First-principles data

HSE06 run on ScBiSTe2, 2D form, biaxial strain ε_∥ = +3% (remark: doubtful) finished: electron affinity = 5.17 eV
PBE run on VOBrI, 2D form, lattice parameters set to NbOBrI values (remark: doubtful) finished: electron affinity = 4.63 eV
MS2 run on Ga2SeS, sheet, +3% biaxial strain in its plane (remark: doubtful) finished: electron affinity = 3.93 eV
HSE06 run on BiSbS3, 2D form, lattice parameters set to BiSbSe3 values (remark: doubtful) finished: electron affinity = 5.58 eV
PBEsol run on zirconium tin sulfide ZrSnS4, 2D form, uniaxial strain of +0.75% in the sheet plane, transverse to the shortest primitive vector finished: electron affinity = 6.30 eV
RPBE run on Sc2As2SeS3Te2, 2D form (remark: doubtful) finished: electron affinity = 4.76 eV
LDA run on AuBr, sheet finished: electron affinity = 3.47 eV
PBEsol run on Ga2Sb2S3Te2Se, 2D form (remark: doubtful) finished: electron affinity = 4.06 eV
LDA run on tungsten molybdenum sulfide WMoS4, 2D form, uniaxial strain of -1.5% in the sheet plane, transverse to the shortest primitive vector finished: electron affinity = 4.34 eV
PBEsol run on Sn3S2Se4, sheet (remark: doubtful) finished: electron affinity = 5.14 eV
PBE run on SnGeSe2, 2D form, uniaxial ε = -1% along the shortest lattice translation (remark: doubtful) finished: electron affinity = 3.75 eV
PBE run on PbBi2Te4, sheet finished: electron affinity = 4.45 eV
PBE run on TiHf3SSe7, 2D form finished: electron affinity = 5.33 eV
r2SCAN run on Sn2HfS5Se, 2D form, biaxial strain ε_∥ = +0.75% (remark: doubtful) finished: electron affinity = 5.61 eV
PBE run on SnGeS2, 2D form finished: electron affinity = 3.83 eV
HSE06@PBE run on MoSSe, sheet (remark: doubtful) finished: electron affinity = 3.88 eV
PBE run on vanadium molybdenum oxide V2MoO8, 2D form, uniaxial ε = +1% along the shortest lattice translation (remark: doubtful) finished: electron affinity = 7.16 eV
PBE0@PBE run on MoWS3Se, 2D form, uniaxial strain of +1.6% in the sheet plane, transverse to the shortest primitive vector, no Poisson relaxation (remark: doubtful) finished: electron affinity = 3.72 eV
HSE06@PBE run on SbI3, 2D form finished: electron affinity = 3.74 eV
HSE06@PBE run on In5SbSe9, sheet (remark: doubtful) finished: electron affinity = 4.94 eV
RPBE run on niobium molybdenum rhenium sulfide NbMo2ReS8, 2D form, biaxial strain ε_∥ = +2% finished: electron affinity = 4.54 eV
optB88-vdW run on bismuth sulfide Bi2S3, 2D form finished: electron affinity = 5.50 eV
HSE06@PBE run on GeSe, 2D form, uniaxial ε = +0.8% along the shortest lattice translation finished: electron affinity = 3.19 eV
HSE06@PBE run on mercury zinc iodide HgZnI4, 2D form finished: electron affinity = 4.57 eV